Within GFN1-xTB (tight binding), a sheet of Mo2NbS3Se3 (biaxial strain ε_∥ = +0.5%) is found to have an average DOS within approximately ±0.2 eV of the Fermi level of 0.728 states/eV per atom, an E(ε) − E(0) of 0.382 meV atom⁻¹ and an avg. in-plane σ_2D (tension > 0) of 0.428 N/m.
MnFeNi (space group P3m1) (-0.75% uniaxial strain along [0001]) was studied in DFT (PBEsol), where its average DOS within approximately ±0.2 eV of the Fermi level equals 1.259 states/eV per atom, its mean Fermi velocity ⟨v_F⟩ equals 2.822 10⁵ m/s, its E(ε) − E(0) equals 1.021 meV atom⁻¹ and its uniaxial stress (tension positive) equals -3.917 GPa.
NiMo2 (space group Fm-3m, #225) (under 3 GPa) was studied in DFT (PBEsol), where its average DOS within approximately ±0.2 eV of the Fermi level equals 1.233 states/eV per atom and its mean Fermi velocity ⟨v_F⟩ equals 3.654 10⁵ m/s.
Within DFT (PBEsol), rocksalt TiN (strained +1.8% in shear between [110] and [001]) is found to have an average DOS within approximately ±0.2 eV of the Fermi level of 0.419 states/eV per atom and a mean Fermi velocity ⟨v_F⟩ of 7.072 10⁵ m/s.
Cd4SnSe4Te (space group R3m) was studied in DFT (PBEsol), where its average DOS within approximately ±0.2 eV of the Fermi level equals 0.130 states/eV per atom.
WTi3CN3 (space group P3m1) (+1.5% uniaxial strain along [11-20], other dimensions held) was studied in DFT (PBEsol), where its average DOS within approximately ±0.2 eV of the Fermi level equals 0.687 states/eV per atom.
Within rVV10, ReMoTe4 (space group P-6m2, #187) (under 0.5 GPa) is found to have an average DOS within approximately ±0.2 eV of the Fermi level of 0.588 states/eV per atom, a DOS spin polarization near E_F of 23.86 % and a highest spin moment of any atom of 0.414 Bohr magnetons.
Within RPBE, hexagonal WC is found to have an average DOS within approximately ±0.2 eV of the Fermi level of 0.142 states/eV per atom.